## HfO2 in Pca21, vacancy of O next to a vacancy of O, charge -1, spin 1/2, on the O site with 4 Hf at a mean 2.18 Å and the O site with 4 Hf at a mean 2.18 Å, about C1 symmetry, nucleus: Hf with 7 O at 2.03 to 2.26 Å, 3.48 Å from the atom with the most spin
PBEsol on HSE06 geometries results
remark: hardly checked against measurements for such a metal; this charge is never the stable one; the electron may be partly the host's own; the orbital term is left out, and may be large; the isotropic part lacks core polarization
¹⁷⁷Hf Fermi contact hyperfine interaction: 13.3 MHz
axial part (A∥ − A_iso)/2 of the ¹⁷⁷Hf hyperfine tensor: -0.49 MHz